Calculated properties

According to PET-OMAD-S (machine-learned potential), BeLi2Cl4 [I-42m] (remark: without LO-TO splitting) has an ω_max(Γ) of 553 cm-1.

At the DFT (r2SCAN) level, monoclinic Cd₅PbSe₆ [C2/m, No. 12] (in the PbSn₅Se₆ lattice) (remark: doubtful: a control may not isolate what it is meant to, or may not be quite as described; without LO-TO splitting) shows an ω_max(Γ) of 157 cm-1.

According to DFT (r2SCAN), tolovkite (IrSbS) [P213] (remark: without LO-TO splitting) has an ω_max(Γ) of 359 cm-1.

According to DFT (LDA), hexagonal Ga₂GeRb₂Si [P6̄m2, No. 187] (+3% (0001) biaxial strain) (remark: without LO-TO splitting) has an ω_max(Γ) of 312 cm-1.